Sc2MoO6 (P-31m) was studied in G₀W₀@r2SCAN, where its theoretical E_g,dir − E_g (G0W0, no excitonic effects) equals 0.00 eV. rhombohedral Cs1 F3 (R-3m, rhombohedral) was studied in G₀W₀@r2SCAN, where its theoretical E_g,dir − E_g (G0W0, no excitonic effects) equals 0.05 eV. monoclinic F3 Ge1 (P2₁, monoclinic) was studied in G₀W₀@r2SCAN, where its theoretical E_g,dir − E_g (G0W0, no excitonic effects) equals 0.00 eV. MgPdF6 (R-3) was studied in G₀W₀@r2SCAN, where its theoretical E_g,dir − E_g (G0W0, no excitonic effects) equals 0.00 eV. Within G₀W₀@r2SCAN, Na2Ta2O5F2 (I41md) is found to have a theoretical E_g,dir − E_g (G0W0, no excitonic effects) of 0.14 eV. Within G₀W₀@r2SCAN, cubic Ba2 Bi1 O6 Sc1 (Fm-3m, cubic) is found to have a theoretical E_g,dir − E_g (G0W0, no excitonic effects) of 0.00 eV. Within G₀W₀@r2SCAN, trigonal Br6 La1 Na1 Sr1 (P3, trigonal) is found to have a theoretical E_g,dir − E_g (G0W0, no excitonic effects) of 0.07 eV. Within G₀W₀@r2SCAN, Na4ZnPCl3 (P63/mmc) is found to have a theoretical E_g,dir − E_g (G0W0, no excitonic effects) of 0.00 eV. Within G₀W₀@r2SCAN, monoclinic Ga5 O12 Sc3 (P2₁, monoclinic) is found to have a theoretical E_g,dir − E_g (G0W0, no excitonic effects) of 0.00 eV. orthorhombic Li2 O3 Ti1 (Imm2, orthorhombic) was studied in G₀W₀@r2SCAN, where its theoretical E_g,dir − E_g (G0W0, no excitonic effects) equals 0.13 eV. perovskite SrSnO₃ (Pnma, orthorhombic) was studied in G₀W₀@r2SCAN, where its theoretical E_g,dir − E_g (G0W0, no excitonic effects) equals 0.06 eV. Within G₀W₀@r2SCAN, rhombohedral O3 W1 (R3, rhombohedral) is found to have a theoretical E_g,dir − E_g (G0W0, no excitonic effects) of 0.00 eV. tetragonal Cl3 Rb1 (I4/mcm, tetragonal) was studied in G₀W₀@r2SCAN, where its theoretical E_g,dir − E_g (G0W0, no excitonic effects) equals 0.00 eV. Within G₀W₀@r2SCAN, orthorhombic Na2 Se4 Sn1 Sr1 (Fmm2, orthorhombic) is found to have a theoretical E_g,dir − E_g (G0W0, no excitonic effects) of 0.35 eV. tetragonal Ag1 O4 V1 Zn1 (I-4, tetragonal) was studied in G₀W₀@r2SCAN, where its theoretical E_g,dir − E_g (G0W0, no excitonic effects) equals 0.16 eV. monoclinic La2 O3 S2 Ti1 (Cm, monoclinic) was studied in G₀W₀@r2SCAN, where its theoretical E_g,dir − E_g (G0W0, no excitonic effects) equals 0.15 eV.